Computed values

A surface Al atom (bonded to 5 O, and to N of the adsorbate; 2.0 Å below the adsorbate-free surface's top heavy atom) beside intact adsorbed N2H4 on a-Al<sub>2</sub>O<sub>3</sub> (7.2 OH/nm²) (coverage 0.90 × 10¹⁴ cm⁻²) was studied in PBEsol ΔSCF on r2SCAN+rVV10 geometries (remark: one small patch, and a learned potential made the glass; the surface is metastable, as it has a lower form), where its E<sub>B</sub>(Al 2p3/2) − E<sub>B</sub>(substrate Al 2p3/2) equals 0.62 eV. A surface Al atom (bonded to 3 N, and to N of the adsorbate; 0.1 Å below the adsorbate-free surface's top heavy atom) beside intact adsorbed N2 on bare AlN(10-10) surface (coverage 1.08 × 10¹⁴ cm⁻²) was studied in r2SCAN ΔSCF on r2SCAN+rVV10 geometries (remark: its lab check passed, but had no case like this), where its E<sub>B</sub>(Al 2p3/2) − E<sub>B</sub>(substrate Al 2p3/2) equals 0.85 eV, its Al 2p3/2 CLS in the initial-state approximation, relative to the substrate peak equals 0.61 eV and its Al 2p3/2 final-state shift vs. the substrate line equals 0.24 eV. An Al atom (bonded to O and 2 C, and to 2 Ru of the surface) of intact adsorbed AlMe2(OiPr) on bare RuAl(110) (coverage 1.00 per nm²) was studied in r2SCAN ΔSCF on r2SCAN+rVV10 geometries (remark: its lab check passed, but had no case like this; at best metastable, as a reacted form is lower), where its E<sub>B</sub>(Al 2p3/2) − E<sub>B</sub>(substrate Al 2p3/2) equals 1.10 eV, its Al 2p3/2 CLS in the initial-state approximation, relative to the substrate peak equals 0.65 eV and its Al 2p3/2 final-state shift vs. the substrate line equals 0.45 eV.